Calculated properties

- bare NiAl(110) surface, Mg atom (bonded to 5 C, and to 2 Ni and Al of the surface) of intact adsorbed MgCp2, 1.08 nm⁻² coverage: r²SCAN+rVV10 (remark: partly dissociated, with a bond stretched by over 18%) minimum Mg–C bond length 2.36 Å, max. Mg-C bond distance 2.44 Å, minimum Mg–Ni bond distance to the substrate 2.65 Å, length of the longest bond from magnesium to surface nickel 2.87 Å, d(Mg–Al_surf) 2.93 Å, height above the topmost non-hydrogen atom of the adsorbate-free surface 2.2 Å